DFT results

crystal, space group, system, method, remark, result
2H-tungsten disulphide, -, "Wᵢ, in the growth environment that most promotes this defect", r2SCAN+rVV10 with HSE06 band edges, -, formation energy at the VBM for charge state +4 5.16 eV; formation energy at the VBM for charge state +3 4.33 eV; formation energy at the VBM for charge state +2 4.52 eV; formation energy at the VBM for charge state +1 5.17 eV; formation energy at the VBM for charge state 0 6.14 eV; formation energy at the VBM for charge state -1 7.25 eV
ZrZnBi₂O₆, R3, "Cr_{Zr}, in the growth environment that most promotes this defect", r2SCAN with HSE06 band edges, -, formation energy at the VBM for charge state -4 13.70 eV
ScSbSe3, P21/m, "Zr on Sc's site, in the growth that favours it most", r2SCAN+rVV10 with HSE06 band edges, -, formation energy at the VBM for charge state +1 0.12 eV; formation energy at the VBM for charge state 0 0.94 eV; formation energy at the VBM for charge state -1 1.79 eV; formation energy at the VBM for charge state -2 2.67 eV; formation energy at the VBM for charge state -3 3.91 eV
YBS3O12, C2/c, "Si on B's site, in the growth that favours it most", r2SCAN with HSE06 band edges, -, formation energy at the VBM for charge state +1 -1.39 eV; formation energy at the VBM for charge state 0 3.44 eV; formation energy at the VBM for charge state -1 6.98 eV
icosahedral boron arsenide (B₆As), -, "Hᵢ, in the growth environment that most promotes this defect", r2SCAN with HSE06 band edges, -, formation energy at the VBM for charge state +1 0.15 eV; formation energy at the VBM for charge state 0 3.22 eV; formation energy at the VBM for charge state -1 5.63 eV
titanium pyroarsenate, C2/c, "Cl_{O}, 8f (0.24, 0.01, 0.92), growth conditions giving the lowest defect formation energy", r2SCAN with HSE06 band edges, further charges may be stable, formation energy at the VBM for charge state +1 -0.96 eV
fresnoite (TiBa₂Si₂O₈), -, "V_{Ba}, in the growth environment that most promotes this defect", r2SCAN with HSE06 band edges, further charges may be stable, formation energy at the VBM for charge state 0 4.70 eV; formation energy at the VBM for charge state -1 5.64 eV; formation energy at the VBM for charge state -2 7.63 eV
antifluorite potassium chloroplatinate, -, "V_{Cl}, atomic chemical potentials pinned by the products of host decomposition", r2SCAN+rVV10 with HSE06 band edges, -, formation energy at the VBM for charge state +1 -0.33 eV; formation energy at the VBM for charge state 0 0.82 eV; formation energy at the VBM for charge state -1 3.66 eV